DFT results

Compound & Symmetry & Functional & Result \\
\hline
Ag5Co2F12 & C2/m, #12 & HSE06 & maximum absolute local magnetic moment on Co (atomic-sphere integration) 3.12 Bohr magnetons; maximum absolute local magnetic moment on Ag (atomic-sphere integration) 0.58 Bohr magnetons; maximum absolute local magnetic moment on F (atomic-sphere integration) 0.16 Bohr magnetons \\
Sr6PS2Br3 & C2/m, #12 & r2SCAN+rVV10 & Im ε_inter at ħω = 3 eV 1.8; Im ε_inter at ħω = 5 eV 2.9 \\